Calculated properties

Ta3Ge2 (space group No. 127), (1 0 0) slab, slab thickness = 3.4 Å by optPBE-vdW → density of states within about 0.2 eV of the Fermi level 1.067 states/eV per atom
V2MoAu (space group No. 129), (1 0 0) slab, slab thickness = 9.2 Å by DFT (r2SCAN) → density of states within about 0.2 eV of the Fermi level 0.894 states/eV per atom
Ti6MoCo5 (space group No. 71), (0 0 1) slab, slab thickness = 18.8 Å by DFT (PBEsol) → density of states within about 0.2 eV of the Fermi level 0.800 states/eV per atom, spin polarisation near the Fermi level 4.65 %, largest spin moment on one atom 0.451 μB
ZrRuRhGa (space group F-43m), (110) surface, 6.6 Å film by SCAN+rVV10 → density of states within about 0.2 eV of the Fermi level 0.648 states/eV per atom
Y2Ni6B, (111) film, about 9 Å thick (on the ordered crystal's own axes), with Er for the outermost Y by hybrid DFT (HSE06) → density of states within about 0.2 eV of the Fermi level 0.281 states/eV per atom, spin polarisation near the Fermi level 45.15 %, largest spin moment on one atom 3.029 μB
Fe5Co3PdNi (space group No. 99), (1 1 0) slab, slab thickness = 7.6 Å by hybrid DFT (HSE06) → density of states within about 0.2 eV of the Fermi level 0.203 states/eV per atom, largest spin moment on one atom 3.446 μB
Ag3Te (space group No. 139) by DFT (PBEsol) → density of states within about 0.2 eV of the Fermi level 0.251 states/eV per atom
NiTa2Se6 (space group No. 12), isolated sheet, 2-layer slab by rVV10 → density of states within about 0.2 eV of the Fermi level 0.199 states/eV per atom